Calculated properties

Calculations on C on Si's site next to a vacancy of N in beta-Si3N4 [P63/m] (charge -1, on the N site with 3 Si at 1.73 to 1.74 Å, atom: N with 1 C at 1.55 Å and 2 Si at 1.72 to 1.73 Å, 1.6 Å from the defect) with r²SCAN (remark: the vacancy's electrons may be shared out unevenly) yield a Bader charge of N (ground state) of -1.91 e and a change in the Bader charge of N (from the perfect crystal) of 0.40 e.